Computed values

Calculations on C incorporated on the Ga sublattice in zincblende gallium antimonide with DD-RSH-CAM yield a distance from the C atom to its nearest neighbour, Sb (charge +1) of 2.31 Å, a displacement of the C atom from the lattice site (charge +1) of 0.04 Å, a distance from the C atom to its nearest neighbour, Sb (charge 0) of 2.32 Å, a displacement of the C atom from the lattice site (charge 0) of 0.05 Å, a distance from the C atom to its nearest neighbour, Sb (charge -1) of 2.32 Å and a displacement of the C atom from the lattice site (charge -1) of 0.10 Å.